DFT results

We ran PBEsol ΔSCF on r2SCAN geometries on a rhenium atom occupying a hafnium lattice site in monoclinic hafnium(IV) oxide (P21/c) (charge +3, atom: Hf with 7 O at 2.03 to 2.29 Å, 4.0 Å from the defect) (remark: such values missed their lab check, which had only other elements; the frozen core may make Hf's shifts 10 to 20% too large) and found that its Hf 4f binding energy shift with respect to the pristine bulk is 0.74 eV.
We ran HSE06 ΔSCF on a Hf atom (bonded to 1 N at 2.05 Å and 6 O at 2.05 to 2.51 Å; 0.3 Å into the amorphous SiO2 from the SiO2/HfO2 interface nearest the channel's lower face) in a stack of HfO2 on Si(001) with a nitrided SiO2 interfacial layer (remark: atoms' shifts narrowly missed their lab check; one small model of the interface; a final state kept from drawing electrons into an empty level; the frozen core made Hf's shifts 21% too large in test molecules; includes this model's interface dipole) and found that its Hf 4f BE shift (reference: mean peak position inside the amorphous HfO2 film) is 0.33 eV.
We ran HSE06 ΔSCF on a Hf atom (bonded to 6 O at 1.97 to 2.70 Å and 1 N at 2.05 Å; bonded to the added N; 1.3 Å into the orthorhombic Hf0.5Zr0.5O2 from the interface) at an O vacancy with added N (charge -1; 0.3 Å into the orthorhombic Hf0.5Zr0.5O2 from the interface) in a stack of (100)-oriented orthorhombic Hf0.5Zr0.5O2 on amorphous SiO2 (remark: atoms' shifts narrowly missed their lab check; one small model of the interface; the alloy is an ordered stand-in; the frozen core made Hf's shifts 21% too large in test molecules) and found that its ΔE_B(Hf 4f) relative to the mean defect-free o-Hf0.5Zr0.5O2 line is -0.90 eV.
We ran HSE06 ΔSCF on r2SCAN geometries on F on O's site next to Hf on La's site in hexagonal La2O3 (P-3m1) (charge +2, on the O site with 6 La at 2.73 Å, atom: Hf with 6 O at 2.04 to 2.20 Å, part of the defect) (remark: such values missed their lab check, which had only other elements; the frozen core may make Hf's shifts 10 to 20% too large) and found that its Hf 4f XPS chemical shift vs. Hf on the La site (q = +1) is 0.15 eV.
We ran HSE06 ΔSCF on r2SCAN geometries on a hafnium atom occupying a silicon lattice site paired with a hafnium atom occupying a silicon lattice site in beta-trisilicon tetranitride (charge 0, atom: Hf with 5 N at 1.98 to 2.65 Å, part of the defect) (remark: such values missed their lab check, which had only other elements; the frozen core may make Hf's shifts 10 to 20% too large) and found that its Hf 4f XPS chemical shift vs. Hf on the Si site (q = 0) is -0.15 eV.
When a Hf atom (bonded to 5 O at 1.99 to 2.18 Å and 1 Hf at 3.56 Å; 2.0 Å from the defect's centre; 5.1 Å into the amorphous HfO2 from the interface) at an O vacancy (charge +1; spin moment 1 μB; 3.2 Å into the amorphous HfO2 from the interface) in a stack of amorphous HfO2/monolayer WS2 stack is calculated with PBEsol ΔSCF on HSE06+D3(BJ) geometries (remark: atoms' shifts narrowly missed their lab check; one small model of the interface; the mean of any spin-split line; the frozen core made Hf's shifts 21% too large in test molecules), the Hf 4f chemical shift from the average binding energy in the bulk-like region of the amorphous HfO2 in the absence of the defect is 0.12 eV.
We ran HSE06 ΔSCF on a Hf atom (bonded to 6 O at 2.02 to 2.64 Å and 1 Si at 2.69 Å; 1.9 Å from the defect's centre; 1.1 Å into the monoclinic HfO2 from the interface) at an O vacancy (charge -1; spin moment 1 μB; 0.6 Å into the amorphous SiO2 from the interface) in a stack of monoclinic-phase (001) HfO2 on top of a-SiO2 (remark: atoms' shifts narrowly missed their lab check; one small model of the interface; the mean of any spin-split line; the frozen core made Hf's shifts 21% too large in test molecules) and found that its Hf 4f binding energy shift with respect to the average peak position within the monoclinic HfO2 without the defect is -1.68 eV.
We ran PBEsol ΔSCF on HSE06+D3(BJ) geometries on a Hf atom (bonded to 5 O at 2.03 to 2.13 Å; 2.0 Å from the defect's centre; 2.3 Å into the amorphous HfO2 from the interface) at an O vacancy (charge 0; 1.5 Å into the amorphous HfO2 from the interface) in a stack of amorphous HfO2 on monolayer WSe2 (remark: atoms' shifts narrowly missed their lab check; one small model of the interface; the frozen core made Hf's shifts 21% too large in test molecules) and found that its E_B(Hf 4f, with defect) − E_B(Hf 4f, same atom without defect) is -0.40 eV, its initial-state component of the Hf 4f CLS vs. the same atom in the defect-free cell is 0.10 eV and its final-state contribution to the Hf 4f core-level shift relative to the same atom without the defect is -0.50 eV.